DFT results

DFT-HSE06 predicts that an O vacancy holding one H in amorphous In-Ga-Zn oxide (In:Ga:Zn = 1:1:2) (mean over 6 sites with 1 In + 1 Ga + 2 Zn around the site, Fermi level at the conduction band minimum, against ½O2 and ½H2) (remark: a learned potential made the glass; not checked against measurements; some of its traps are shallow in r2SCAN, and may ionise in a larger cell) has a formation energy (charge -1) of 4.37 eV. r²SCAN + T-matrix and Boltzmann transport gives a magnesium dopant on a boron site (MgB) in cubic boron arsenide in F4̄3m ([defect] = 1×10²⁰ cm⁻³, q = -1, ignoring scattering from mobile carriers) (remark: this method missed its lab check on dopants that give free carriers) a mean phonon-defect scattering rate from the force-constant change alone (1.5 THz) of 0.62 ns⁻¹, a mean phonon-defect scattering rate from the force-constant change alone (2 THz) of 2.3 ns⁻¹, a mean phonon-defect scattering rate from the force-constant change alone (3 THz) of 39 ns⁻¹, a mean phonon-defect scattering rate from the force-constant change alone (4 THz) of 140 ns⁻¹, a mean phonon-defect scattering rate from the force-constant change alone (6 THz) of 78 ns⁻¹ and a mean phonon-defect scattering rate from the force-constant change alone (8 THz) of 56 ns⁻¹. r²SCAN+rVV10 gives a freestanding HfO₂ membrane with (100) faces and 2 cation layers, derived from the polar oIII polymorph (Pca2_1) (polar c axis, coverage of 2 H₂O per 25 Å² on each face) (remark: not checked against measurements) an effective coordination number in cation layer 1 (counted from the surface, mean of both faces) of 6.5. r²SCAN+rVV10 gives a single Ir adatom on α-cristobalite SiO2(101) with 4.9 NH2 per nm² (unreacted adsorbed state) (remark: this method missed its lab check; the surface is metastable, as it has a lower form) a binding energy against the free atom (positive if bound) of 3.04 eV. r²SCAN+rVV10 predicts that the band of the rock of NH2 bonded to N and Ru (mixed with the twist of NH2 bonded to N and Ru; one mode per cell) at the reacting site after the step N2H4 → NHNH2* + H* (N2H4 dissociates at a bond to H) on bare Ru(0001) (1.0 nm² cell) (remark: the product may have lower forms) has a share of the named motion in the band of 58 %. DFT-r2SCAN predicts that an O atom (bonded to 1 In and 2 Zn at 1.88 to 2.14 Å) in amorphous InGaZnO₄ with a low mass density of 4.75 g cm⁻³ (pristine, quenched model 1) (remark: such values missed their lab check; a learned potential made the glass; the sign means little, as η is near 1) has a quadrupole coupling C_Q of ¹⁷O of -3.29 MHz and a field-gradient asymmetry η of 0.91. LAK on r²SCAN geometries predicts that a Zn atom (bonded to 4 O; to 5 O without the defect; 2.45 Å from the defect) at an O vacancy holding one H (charge -1; as H on metal; the missing O was bonded to 1 In and 3 Zn; nearest metals Zn at 1.8 Å, Zn at 2.1 Å, In at 2.2 Å, Zn at 2.4 Å and Zn at 3.3 Å) in amorphous In-Zn oxide (In:Zn = 1:1) (remark: such values missed their lab check; a learned potential made the glass; it may ionize in a larger cell; metals trap two of the electrons, and in HSE06 such forms are almost never as stable as charge +1) has a quadrupole coupling C_Q of ⁶⁷Zn of 25.0 MHz. transition-state theory with Eckart tunneling on PBE0-D3(BJ)//ωB97X-D3(BJ) predicts that the vapor-phase ligand metathesis of Zn(CH₃)₂ with SiH₂Cl₂ giving Zn(CH₃)Cl and SiH₂ClCH₃ (remark: not checked against measurements) has a log10 of the rate constant in cm³ molecule⁻¹ s⁻¹ (100 °C, high-pressure limit) of -27.1, a log10 of the rate constant in cm³ molecule⁻¹ s⁻¹ (200 °C, high-pressure limit) of -24.4, a log10 of the rate constant in cm³ molecule⁻¹ s⁻¹ (300 °C, high-pressure limit) of -22.6 and a log10 of the rate constant in cm³ molecule⁻¹ s⁻¹ (400 °C, high-pressure limit) of -21.3. r²SCAN on PBEsol geometries predicts that Ta lattice sites left vacant at random in TaN (tantalum nitride) in Fm3̄m (defect-to-lattice-site ratio 5.8:100, corresponding to 12% of the tantalum positions) (remark: the perfect host distorts too) has a density of states at the Fermi level of 0.27 states/(eV atom). transition-state theory on ωB97M-V//r²SCAN+rVV10 predicts that the reaction N-H* + BCl3 → N-BCl2* + HCl on amorphous Si₂N₂O surface terminated with 1.7 NH₂, 3.4 OH and 3.4 NH groups per nm² (1.18 nm² periodic slab, gas held at 10 Pa) (remark: r2SCAN+rVV10 missed its lab check on sticking probabilities; its edge-sharing tetrahedra may be unusually reactive; one patch of a glass that a learned potential made; the adsorbed by-product has given its proton to another atom; the slab has a lower form; with estimated vibrations) has a log10 of the reverse rate constant in s⁻¹ (250 °C) of 9.7. PBE0-D3(BJ)//ωB97X-D3(BJ) gives the Mo(CO)₃ + Cl⁺ + 2e⁻ channel in the electron ionization of gas-phase MoCl(CO)₃ (remark: not checked against measurements) a thermochemical threshold energy at 0 K of 16.58 eV. PBE0-D3(BJ) predicts that the gas-phase reaction Bi(NEt2)3 + NH3 → Bi(NH2)(NEt2)2 + HNEt2 (remark: not checked against measurements; the barrier from the reactants' complex may be much higher) has an activation enthalpy at 298 K (one step, from separated reactants) of 45.0 kJ/mol and an activation entropy at 298 K and 1 bar (one step, from separated reactants) of -163 J/(mol K). rev-vdW-DF2 gives CHC_ads on rhodium (211) a net Bader charge on the adsorbate of -0.48 e, a work function change on adsorption (one adsorbate per 1.07 nm²) of -0.15 eV and a highest harmonic wavenumber of the adsorbate of 2975 cm-1. DFT-r2SCAN gives N on O's site in amorphous In-Ga-Zn oxide (In:Ga:Zn = 1:4:1) (at an O site originally bonded to Ga at 1.85 Å, Ga at 1.90 Å, Ga at 2.13 Å, Zn at 2.20 Å, Fermi level at the conduction band minimum, against ½N2 and ½O2) (remark: a learned potential made the glass; not checked against measurements, and a related check on crystals missed; a single hole may be bound too weakly; one site in one model) a formation energy (charge 0) of 4.65 eV. PBE0-D4//rev-vdW-DF2 predicts that solid Mg(thd)2(tmeda) (molecular crystal, P21/c, Z = 4 (primitive cell), ordered model of the disordered structure) (remark: the same calculation in rev-vdW-DF2 missed its lab check on differences between like compounds) has a static sublimation energy (no vibrations) of 111.9 kJ/mol, a sublimation enthalpy at 298 K (estimated as the static energy minus 2RT) of 106.9 kJ/mol and a D4 dispersion part of the static sublimation energy of 137.2 kJ/mol. DFT-r2SCAN gives substitutional molybdenum (MoAu) in Au (gold) in Fm3̄m a relaxation volume (216-site supercell) of 0.0 Å³, a distance from the defect atom to the nearest Au atom of 2.90 Å, a Bader charge of the Mo defect atom of 1.07 e and a local magnetic moment of the Mo defect atom along the cell's of 2.49 μB. HSE06 on r²SCAN geometries gives an O atom (neighbours Ga at 1.82 Å (which has 3 O), Ga at 1.88 Å (4 O), Ga at 2.09 Å (6 O); 3.05 Å from the defect) at interstitial H (charge 0; as a hydroxyl; nearest metals Ga at 2.1 Å, Ga at 2.4 Å, Ga at 2.6 Å, Ga at 2.9 Å and Ga at 3.4 Å) in Ga₂O₃ in the amorphous phase (remark: not checked against measurements; a learned potential made the glass; this form is never the stable one in HSE06) an isotropic ¹⁷O hyperfine coupling of -66.0 MHz, a principal ¹⁷O hyperfine value (smallest in size) of -50.0 MHz, a principal ¹⁷O hyperfine value (middle in size) of -51.0 MHz and a principal ¹⁷O hyperfine value (largest in size) of -97.0 MHz. DFT-r2SCAN gives interstitial Rh in α-Al2O3 in R-3c (charge +3) (remark: such values missed their lab check) an initial-state O 1s binding-energy shift from the perfect crystal (mean over 3 atoms 1.6 Å from the defect's centre) of 2.36 eV, an initial-state O 1s binding-energy shift from the perfect crystal (mean over 3 atoms 2.7 Å from the defect's centre) of 2.01 eV and an initial-state O 1s binding-energy shift from the perfect crystal (mean over 3 atoms 2.8 Å from the defect's centre) of 1.93 eV. PBE0-D3(BJ) predicts that the gas-phase reaction Co(EtCp)2 → Co + [CH3][CH2][C]1[CH][CH][CH]([CH]2[CH][CH][CH][C]2[CH2][CH3])[CH]1 (remark: a ground state's spin is unsure; a bond opens before this saddle, over an unknown barrier) has a magnitude of the transition state's imaginary frequency of 491 cm-1, a shortest Co-C distance in the transition state (breaking bond) of 2.265 Å, a longest Co-C distance in the transition state (breaking bond) of 2.576 Å and a C-C distance in the transition state (forming bond) of 1.953 Å. r²SCAN on r²SCAN+rVV10 geometries gives one He atom in a-C:H with 36 at.% H (modeled as C₉₆H₅₄) (most stable site in a single supercell, center 2.48 Å from the nearest unperturbed host atom, shortest guest–host distance d(He–H) = 2.50 Å) (remark: not checked against measurements; the glass is a bond-switching model) a solution energy (from the free gas, negative if bound) of 0.03 eV. r²SCAN ΔSCF gives a vacancy–aluminum defect pair (VN–AlSi) in beta-silicon nitride in P6₃/m (charge +2, on the N site with 3 Si at 1.73 Å, atom: N with 2 Si at 1.72 Å and 1 Al at 1.76 Å, 1.8 Å from the defect) (remark: such values missed their lab check) a core-level N 1s binding-energy shift (relative to the same site in the perfect crystal) of 0.51 eV, a core-level N 1s binding-energy shift (relative to the mean over N's sites in the perfect crystal) of 0.61 eV, an initial-state part of the N 1s shift (relative to the same site in the perfect crystal) of 0.54 eV and a final-state (screening) part of the N 1s shift (relative to the same site in the perfect crystal) of -0.03 eV. r²SCAN+rVV10 + harmonic transition-state theory on rescaled rev-vdW-DF2 geometries and vibrations predicts that diffusion of subsurface H toward the Cu(111) surface (the most weakly bound atom of an adsorbed layer of 15.8 H atoms/nm² (8 per cell), with the others left on the surface, from its most stable site up to 2.15 Å deep to that on the surface, no tunneling) (remark: not checked against measurements; metastable, as a structure with another adatom moved lies lower) has a log10 of the rate constant in s⁻¹ (200 °C) of 11.0, a log10 of the rate constant in s⁻¹ (300 °C) of 11.3 and a log10 of the rate constant in s⁻¹ (400 °C) of 11.5. r²SCAN+rVV10 gives an inhibitor layer of ethanol (bound by EtOH → C2H5O* + ½ H2) on clean Mo(110) surface (cell footprint 1.54 nm²) (remark: this method missed its lab check on layers' densities and losses) a saturation coverage (until sites run out or further molecules gain over 1.3 eV less than the first) of 5.9 molecules per nm². ωB97M-V/SMD//B3LYP-D4 with no outer waters gives the aqueous half-reaction [Cu(OH)3(H2O)] + H2O + H⁺ + e⁻ ⇌ [Cu(OH)2(H2O)3] (remark: this method missed its lab check; the method's mean absolute error on like measurements is 0.49 V) a standard reduction potential vs SHE of 2.11 V. r²SCAN+rVV10 gives monoclinic (P21/c) HfO2 with Ba on 3.12% of the cation sites and compensating vacancies on 1.56% of the O sites (stress-free, one quasi-random Hf31BaO63 cell) (remark: not checked against measurements) an energy relative to the polar Pca21 phase of -28.9 meV per formula unit. LAK on r²SCAN geometries gives a Zn atom (bonded to 4 O; 3.67 Å from the defect) at an O vacancy holding one H (charge +1; as H on metal; the missing O was bonded to 2 In and 2 Zn; nearest metals Zn at 1.8 Å, Zn at 1.9 Å, In at 2.2 Å, In at 2.6 Å and Ga at 3.4 Å) in amorphous 2:1:2 indium-gallium-zinc oxide (remark: such values missed their lab check; a learned potential made the glass) a quadrupole coupling C_Q of ⁶⁷Zn of 31.0 MHz. ωB97M-V//r²SCAN+rVV10 predicts that the reaction MgCl2* + TMEDA(g) → MgCl2(TMEDA)* (TMEDA = tetramethylethylenediamine) at a top Mg atom (originally bonded to 5 O) on clean MgO(100) slab (simulation cell with a 1.41 nm² cross-section parallel to the surface) (remark: not checked against measurements; a state may be metastable) has a reaction energy of the ligand's uptake of -1.18 eV. r²SCAN+rVV10 predicts that the reaction CH3* + H* → CH4(g) (recombinative desorption) at two top atoms that surface each other across a trough (Si-CH3 and Ge-H) on Si(110) with all other surface sites terminated by H (calculated in a cell of 1.25 square nanometers) has a change in the cell's outward dipole (at the transition state, from the surface before the step) of 0.08 e Å, a Hirshfeld charge of the reacting Si atom (at the transition state) of 0.12 e, a Hirshfeld charge of the reacting Ge atom (at the transition state) of -0.03 e, a Hirshfeld charge of the reacting H atom (at the transition state) of 0.02 e, a Hirshfeld charge of the reacting C atom (at the transition state) of -0.14 e and a change in the cell's outward dipole (after the step, with any gaseous product gone, from the surface before the step) of -0.11 e Å. r²SCAN with HSE06 band edges gives a carbon interstitial defect (Cᵢ) in tetragonal perovskite barium titanate (each chemical potential set to the energy per atom of the pure element) (remark: the perfect host is probably unstable at 0 K; a lower state may be missing; not checked against measurements) a formation energy with Fermi level in mid gap of 1.12 eV and a most stable charge with Fermi level in mid gap of 4 e. RPBE//rev-vdW-DF2 gives the cyclo[C(CH₂)CHCHCHCH] ring adsorbed on Si-terminated PtSi(011) (b < a < c setting) (remark: the same calculation in rev-vdW-DF2 missed its lab check) an adsorption energy (negative if bound) of -1.64 eV and a formation energy (against CH4(g) and H2(g)) of 6.79 eV. DD-PBE0 on HSE06 geometries gives Cd on Si's site in diamond cubic Si in Fd-3m (charge 0, spin 1, about C3v symmetry, nucleus: Si with 4 Si at 2.31 to 2.36 Å, 2.31 Å from the atom with the most spin, mean of 3 alike) (remark: the ground state is unsure; the isotropic part lacks core polarization) an isotropic ²⁹Si hyperfine coupling a of 3.04 MHz and an axial ²⁹Si hyperfine coupling b (A∥ = a + 2b) of -0.71 MHz. optB88-vdW//rev-vdW-DF2 predicts that the reaction AlH2(EtCp)* → AlH(EtCp)* + H* on Al/Ni-terminated NiAl(110) (remark: the same calculation in rev-vdW-DF2 missed its lab check; no saddle, as the path falls straight to the products) has an energy of the proposed path's top above the adsorbed reactant of 0.05 eV and an energy of the proposed path's top relative to the gas-phase reactant of -2.12 eV.